DFT results

At the ωB97M-V/SMD//B3LYP-D4 with no outer waters level, [In(C8H5O4)(OH)(H2O)4]⁺ in aqueous solution (octahedral, singlet, ligand bound by 1 carboxyl O, protonated at carboxyl O; ligand, in any protonation state: phthalate) shows an energy of the highest occupied molecular orbital of -9.770 eV, an energy of the lowest unoccupied molecular orbital (which may be diffuse) of 0.131 eV, a continuum solvation energy of -353.4 kJ mol⁻¹ and a μ about the COM of 10.76 D.

According to DFT (LDA), wurtzite-structure GaN containing 8.33 at.% calcium and 8.33 at.% titanium relative to total cations (stress-free, one quasi-random Ga40Ca4Ti4N48 cell, uniform polarization reversal through the layered hexagonal structure) (remark: the same calculation in r2SCAN+rVV10 missed its lab check; real films switch at far lower fields) has an intrinsic coercive field from the maximum slope of the switching path, forward of 32.2 MV/cm and a backward intrinsic coercive field (maximum-slope estimate from the switching path) of 31.1 MV/cm.

According to DFT-HSE06, the (Zn(Si)–V(Si)) defect complex in c-silicon (charge -1, spin 1/2, about Cs symmetry, nucleus: Si with 3 Si at 2.36 to 2.39 Å and 1 Zn at 2.78 Å, with the most spin) has a Voronoi spin population of the atom of 0.206 electrons, a s-orbital spin population in the atom's PAW sphere of 0.030 electrons, a site-projected net spin of p character (PAW sphere) of 0.072 electrons and a d-orbital spin population in the atom's PAW sphere of -0.001 electrons.

According to unimolecular rate theory on CCSD(T)//PBE0-D3(BJ), gaseous cyclo[C(CH2)CHCHCHCH] (10 Pa in 100 Pa of N2) (remark: the same calculation in ωB97M-V missed its lab check on main-group rates; faster routes may be missing) has a decadic logarithm of the maximum total rate coefficient for single-step unimolecular decomposition in s⁻¹ at 100 °C of -48.2, a decadic logarithm of the maximum total rate coefficient for single-step unimolecular decomposition in s⁻¹ at 200 °C of -34.4, a decadic logarithm of the maximum total rate coefficient for single-step unimolecular decomposition in s⁻¹ at 300 °C of -25.3 and a decadic logarithm of the maximum total rate coefficient for single-step unimolecular decomposition in s⁻¹ at 400 °C of -19.0.

At the PBEsol at r2SCAN's lattice level, the (F(O)–H(i)) defect complex in HZO (Pc) (polar orthorhombic phase, Hf and Zr in alternate (001) planes, charge 0, at a 3-fold site of O, C1 symmetry, local vibrational mode: the highest of 3) shows a harmonic mode frequency ω (96-site supercell, Brillouin zone sampled at one point) of 1513 cm⁻¹.

At the DFT-PBEsol level, Ta(Sn) in rutile tin dioxide (P4_2/mnm) (charge +1) shows a Ta–O distance to the 4 nearest O neighbors of 1.99 Å, a Ta–O bond-stretching stiffness for each of the 4 O atoms closest to Ta of 7.5 eV/Å², a Ta–O distance (5th to 6th nearest O atoms) of 2.01 Å and a radial spring constant between tantalum and the 5th to 6th closest oxygen atoms of 5.9 eV/Å².

At the transition-state theory on r2SCAN+rVV10 level, the etch step (*O)3Si(OH) + HF(g) + H2O(g) → (*O)3SiF + H2O(g) + H2O(g) (HF replacing OH, with H2O as the proton's relay) on a-SiO2 with 4.1 OH/nm² (at a site where one Si atom starts bonded to O at 1.60, O at 1.63, O at 1.64, O at 1.64 Å, 1.45 nm² cell) (remark: this method missed its lab check on barriers; one patch of a glass that a learned potential made; one site of one small amorphous model; the products lie above the transition state; the surface is metastable, as it has a lower form) shows a log10 of the rate coefficient in s⁻¹ for crossing the activation barrier from the adsorbed state, 25 °C of -1.1, a log10 of the rate coefficient in s⁻¹ for crossing the activation barrier from the adsorbed state, 250 °C of 4.6 and a log10 of the rate coefficient in s⁻¹ for crossing the activation barrier from the adsorbed state, 600 °C of 7.6.

At the B2GP-PLYP-D3(BJ)//ωB97X-D3(BJ) level, gaseous SnCl(OMe) (name: chloro(methoxo)tin) (remark: not checked against measurements) shows a vertical IP of 10.00 eV, an AIE of 9.41 eV, a vertical EA of 0.74 eV, an EA (adiabatic) of 1.03 eV and an E(neutral) − E(anion) at the anion's equilibrium geometry of 1.32 eV.

At the optB88-vdW//rev-vdW-DF2 level, the reaction cyclo[C(C(CH2)(CH3))CHCHC(CH3)(O)CHCH]* → cyclo[C(C(CH)(CH3))CHCHC(CH3)(O)CHCH]* + H* on Ru(10-11) (remark: the same calculation in rev-vdW-DF2 missed its lab check) shows a transition-state energy relative to the adsorbed reactant of 0.72 eV.

According to PBE0-D3(BJ)/SMD//B3LYP-D4, the aqueous cleavage of the Ga-O bond of Ga(OH)2(H2O)-OSn(OH)3 (a cluster model of an oxide of In, Ga, Zn or Sn, such as IGZO or ITO) by HF with H3O⁺ (3 further explicit waters, etchant at 1 mol/L, its parts already together, a path on which the metal first binds the new group) (remark: this method missed its lab check; the change with temperature is unreliable; the metal has fewer neighbors than in many solids, so may react far more easily than its film; the metal may hold too few waters; ωB97M-V's barriers on metals are below measured ones; forms with a further bridge, which can be much lower, were left out) has a common logarithm of the transition-state theory (TST) rate per bond per second with 1 molar pre-associated etchant at 80 °C of 9.1.

According to r2SCAN with HSE06 band edges, Cr(Zr) in polar orthorhombic zirconia (in the growth that favours it most, with chemical potentials relative to the elements of -4.49 eV for Cr and -8.99 eV for Zr) (remark: not checked against measurements) has a formation energy at the VBM for charge state +2 of -1.09 eV, a formation energy at the VBM for charge state +1 of -0.13 eV, a formation energy at the VBM for charge state 0 of 1.39 eV, a formation energy at the VBM for charge state -1 of 3.47 eV, a formation energy at the VBM for charge state -2 of 7.91 eV and a defect formation energy at mid-gap of 0.72 eV.

According to DFT-HSE06, the fluorine-on-oxygen substitutional defect in amorphous indium-gallium-zinc oxide (In:Ga:Zn molar ratio of 2:1:2) (at an O site originally bonded to Ga at 1.90 Å, In at 2.04 Å, In at 2.11 Å, Fermi level at the conduction band minimum, against ½F2 and ½O2) (remark: a learned potential made the glass; not checked against measurements; one site in one model) has a charged-state formation energy (q = +1) of -1.26 eV and a charged-state formation energy (q = -1) of 0.30 eV.

At the ωB97M-V//ωB97X-D3(BJ) level, gaseous SiMe3(OMe) (name: methoxytrimethylsilane) (remark: not checked against measurements) shows a vertical IP of 9.80 eV and an AIE of 9.21 eV.

At the DFT-HSE06 level, N on O's site in amorphous InGaZnO4 (cooled at 270 K/ps) (at an O site originally bonded to Ga at 1.84 Å, Zn at 1.98 Å, Zn at 2.15 Å, In at 2.20 Å) (remark: a learned potential made the glass; not checked against measurements, and a related check on crystals missed; one site in one model) shows a charge-state transition level (-/+) referenced to the VBM of 1.36 eV.

At the r2SCAN-D4/SMD//B3LYP-D4 level, the cleavage of the Si–N bond of the silicon nitride cluster model Si(OH)F2-NHSiH3 by HF in aqueous solution (3 further explicit waters, etchant at 1 mol/L, associative path) (remark: this method missed its lab check) shows a relative Gibbs energy of the pre-reactive complex (25 °C, separated reactants as zero) of 14.5 kJ mol⁻¹, a ΔG(separated reactants → TS1) for Si-F formation with 2 H transfers at 25 °C of 27.8 kJ mol⁻¹, a ΔG(INT1, adduct) at 25 °C relative to separated reactants of 2.0 kJ mol⁻¹, a Gibbs energy ΔG of transition state 2 (transfer of hydrogen) relative to the infinitely separated reactants at 25 °C of 3.2 kJ mol⁻¹, a ΔG of the second intermediate vs. separated reactants (adduct, 25 °C) of -20.2 kJ mol⁻¹ and a ΔG of the product complex vs. separated reactants (25 °C) of -49.2 kJ mol⁻¹.

According to optB88-vdW//rev-vdW-DF2, MoOCp adsorbed on Mo(111) (remark: the same calculation in rev-vdW-DF2 missed its lab check) has a reaction energy to form it from solid molybdenum and gaseous CH4, H2O and H2 of 2.28 eV.

According to r2SCAN+rVV10, In(NMe2)3 adsorbed on bare β-Ga2O3(010) (coverage 0.73 per nm², intact) (remark: the surface is metastable, as it has a lower form) has an energy cost of deforming the surface to its adsorbed geometry of 1.99 eV, an E(adsorbate in adsorbed geometry) − E(relaxed free adsorbate) of 1.82 eV, an interaction energy between the distorted adsorbate and distorted surface of -9.86 eV and a non-local van der Waals contribution to the adsorption energy of -0.94 eV.

At the ωB97M-V with measured sublimation enthalpies and rev-vdW-DF2's formation energy of the solid level, the reaction 2 NiCp2(g) + 2 SiHCl3(g) + 2 H2(g) → Ni2Si(s) + SiCl4(g) + 4 CpH(g) + 2 HCl(g) (remark: this method missed its lab check) shows a reaction enthalpy ΔH at T = 298 K of -1.66 eV.

According to DFT-r2SCAN, Cl at the coincidence interface of Mo(110) with N-terminated WC-type TaN(0001) (one solute atom per 1.05 nm², matched at 15:14 surface cells, rotated by 0.4°, TaN strained by 1.4% and -0.7%) (remark: this method missed its lab check; an idealized interface, with no sites tried inside the TaN; the fracture surfaces are metastable; the host has moments that may be an artifact) has an effect of solute on work of separation, per solute atom, Rice-Wang (positive = cohesion-enhancing, negative = embrittling), TaN-side fracture surface carrying the solute of -5.37 eV and a change in work of separation per unit area, solute on the TaN fracture surface of -0.82 J m⁻².

At the r2SCAN+rVV10 level, m-HfO2 (P21/c) (clamped to the polar phase's (001) plane at -1% biaxial strain, in its own lowest orientation) shows a theoretical density of 10.393 g/cm³ and an effective phonon frequency of the polar modes of 357 cm⁻¹.

At the rev-vdW-DF2 level, the reaction SiH2Cl* → SiH2* + Cl* on Si-terminated C49-TiSi2(021) (axes a < c < b) shows a d_TS(Si-Cl), breaking bond of 2.75 Å, an absolute value of the transition-state imaginary frequency, frozen slab of 45 cm⁻¹, a transition-state net Bader charge of the adsorbate of -0.68 e and a zero-point vibrational energy correction to the forward reaction barrier of -0.04 eV.

At the LAK ΔSCF on r2SCAN geometries level, a Zn atom (neighbours O at 1.85, 1.90 and 1.91 Å; nearest metal Zn at 2.97 Å; 2.32 Å from the defect) at an O vacancy (charge +2; the missing O was bonded to 1 In, 2 Ga and 1 Zn; nearest metals Zn at 2.3 Å, In at 2.6 Å, Ga at 2.8 Å, Ga at 2.9 Å and Ga at 3.1 Å) in amorphous multicomponent oxide with In, Ga and Zn cations in a mole ratio of 1:3:6 (remark: not checked against measurements; a learned potential made the glass; without the cell's charged background, about 0.2 eV higher per unit of positive charge) shows a ΔE_B(Zn 2p) with respect to the pristine-film Zn average of 0.81 eV.

At the ωB97X-D3(BJ) level, gaseous OsI2⁺ (sextet, cation of: osmium diiodide) shows a ZPE correction of 0.034 eV.

According to DFT-r2SCAN, interstitial Pd in zinc-blende SiGe (F-43m) (an ordered alloy, in the lowest form on its migration path) (remark: not checked against measurements) has a V_rel (q = 0) of 10.3 Å³.

At the r2SCAN+rVV10 level, one Ne atom in borophosphosilicate glass (Si28B6P4O75, B:P:Si = 3:2:14) (at one cell's lowest site, centred 3.05 Å from the nearest atom of the undisturbed glass, closest contact Ne to O 3.05 Å, at rest) (remark: the glass is a bond-switching model) shows a largest harmonic wavenumber of the guest species with the host immobilized of 60 cm⁻¹, a guest harm. vib. freq. (2nd highest, glass fixed) of 60 cm⁻¹ and a 3rd highest guest harmonic frequency in the frozen-host approximation of 30 cm⁻¹.

At the ωB97M-V//ωB97X-D3(BJ) level, the gas-phase dissociation CHI3⁺ (rearranged) → CI3⁺ + H (remark: not checked against measurements) shows a dissociation energy D_0 of 2.35 eV.

At the DFT-r2SCAN level, Si3Ge (P-4m2) with Ga on 1.04% of the Si sites (3.8×10²⁰ cm⁻³) (ordered alloy, periodic array of neutral dopants, site beside 2 Si and 2 Ge, at the undoped r2SCAN lattice, site symmetry mm2, no spin-orbit coupling) (remark: not checked against measurements; another form is close in energy, and other methods may prefer it) shows an ε_v − ε_F for the undoped host with a jellium background at matched hole concentration of 0.187 eV.

At the a collision-limit estimate on ωB97M(2)//PBE0-D3(BJ) level, the gas-phase reaction CuCl2 → CuCl + Cl (remark: not checked against measurements) shows a log10(k∞,max/s⁻¹) at 200 °C of -9.8, a log10(k∞,max/s⁻¹) at 300 °C of -5.3 and a log10(k∞,max/s⁻¹) at 400 °C of -2.1.

According to DFT-r2SCAN, a-In-Ga-Zn-O (In:Ga:Zn = 5:1:6) containing an O_i defect (at a site where it rests at charge 0 as a peroxide ion, with O bonded to Ga at 1.88 Å, Zn at 1.98 Å, and O bonded to Zn at 1.98 Å, Zn at 2.01 Å) (remark: a learned potential made the glass; not checked against measurements, and a related check on crystals missed; the RPA puts such levels lower in energy; one site in one model; includes a lasting rearrangement of the glass) has a charge-state transition level (2-/0) under the CBM of 0.55 eV.

According to PBEsol (partly with r2SCAN force constants) + T-matrix and Boltzmann transport, Fe on C's site in C (Fd-3m) (neutral) (remark: the same calculation in r2SCAN missed its lab check; rough, as it's largely extrapolated to long waves; from a small supercell, whose images affect the defect strongly) has a 300 K lattice thermal conductivity at a defect density of 1E21 cm-3 of 196 W/m-K.

At the r2SCAN-D4//rev-vdW-DF2 level, solid Ga(C4H10NO)(Me)2 (C4H10NO has SMILES CNCCC[O-]) (molecular crystal, space group P21, 2 formula units per primitive cell) (remark: the same calculation in rev-vdW-DF2 missed its lab check on differences between like compounds) shows a static-lattice sublimation energy of 115.2 kJ mol⁻¹, a heat of sublimation at 298 K of 110.0 kJ mol⁻¹ and a D4 dispersion contribution to the static sublimation energy of 44.2 kJ mol⁻¹.

According to a collision-limit estimate on ωB97M-V//PBE0-D3(BJ), the gas-phase reaction Pt(CO)3(NH3) → Pt(CO)2(NH3) + CO (remark: not checked against measurements; at the collision or kT/h limit) has a log10(k∞,max/s⁻¹) at 400 °C of 13.1.